SrPb (#63) was studied in LAK, where its density of states N(E) averaged over approximately EF ± 0.2 eV equals 0.401 states/eV per atom and its average vF equals 4.625 10⁵ m/s.
AuGaO2 (P4/mmm) (on the lattice of AuInO2) was studied in DFT-LDA, where its density of states N(E) averaged over approximately EF ± 0.2 eV equals 0.444 states/eV per atom and its average vF equals 2.597 10⁵ m/s.
TaVCrC (#164) was studied in r2SCAN meta-GGA, where its density of states N(E) averaged over approximately EF ± 0.2 eV equals 0.613 states/eV per atom.
Within DFT (PBE), TaNbW2C4 (P2/m) (-0.5% biaxial strain in the (100) plane) is found to have a density of states N(E) averaged over approximately EF ± 0.2 eV of 0.405 states/eV per atom, a total energy per atom referenced to zero strain of 0.982 meV per atom and an average in-plane normal stress (+ tensile, − compressive) of -2.854 GPa.
ordered Hf0.25Zr0.75C (#12) ((010) in-plane biaxial strain of +1.5%) was studied in DFT (PBE) (remark: doubtful: the k-mesh, or the interpolation on it, may be too coarse), where its density of states N(E) averaged over approximately EF ± 0.2 eV equals 0.150 states/eV per atom.
Within WC, SnBi (#119) is found to have a density of states N(E) averaged over approximately EF ± 0.2 eV of 0.540 states/eV per atom and an average vF of 10.52 10⁵ m/s.
Within revPBE, C40 NbSi2 (P6422) (+1.5% uniaxial strain along [1-100]) is found to have a density of states N(E) averaged over approximately EF ± 0.2 eV of 0.380 states/eV per atom.
Within DFT (PBE), Pt3Cu (#47) (at p = 10 GPa) is found to have a density of states N(E) averaged over approximately EF ± 0.2 eV of 1.334 states/eV per atom.
zirconium(III) nitride (#194) ((0001) in-plane biaxial strain of -1.6%) was studied in DFT (PBEsol), where its density of states N(E) averaged over approximately EF ± 0.2 eV equals 0.278 states/eV per atom, its total energy per atom referenced to zero strain equals 11.71 meV per atom and its average in-plane normal stress (+ tensile, − compressive) equals -9.665 GPa.
EuMg2Sb2 (#164) (at the lattice parameters of CaMg2Sb2) was studied in WC (remark: doubtful), where its density of states N(E) averaged over approximately EF ± 0.2 eV equals 0.356 states/eV per atom and its spin polarization near EF equals 89.09 %.
Within r2SCAN meta-GGA, CoNiGeSi (Pmm2) (-3% biaxial strain in the (100) plane, other dimensions held) (remark: doubtful: the average over energy may be far from the value at the Fermi level itself, and can even change the other way) is found to have a density of states N(E) averaged over approximately EF ± 0.2 eV of 0.483 states/eV per atom.
Ti3ScN (Pm-3m) (at 1.5 GPa) was studied in rVV10, where its density of states N(E) averaged over approximately EF ± 0.2 eV equals 1.136 states/eV per atom.
CoNiSi4 (#123) ((001) in-plane biaxial strain of -2%) was studied in DFT (PBEsol), where its density of states N(E) averaged over approximately EF ± 0.2 eV equals 0.172 states/eV per atom, its total energy per atom referenced to zero strain equals 8.187 meV per atom and its average in-plane normal stress (+ tensile, − compressive) equals -5.036 GPa.
IrPdNi2Si4 (Pm) was studied in DFT (PBEsol), where its density of states N(E) averaged over approximately EF ± 0.2 eV equals 0.245 states/eV per atom.
TaMoN2 (#187) (at p = 6 GPa) was studied in RPBE, where its density of states N(E) averaged over approximately EF ± 0.2 eV equals 0.393 states/eV per atom.
Within DFT-LDA, Ga4Sb3Bi (#215) ((001) in-plane biaxial strain of +2.4%) is found to have a density of states N(E) averaged over approximately EF ± 0.2 eV of 0.034 states/eV per atom.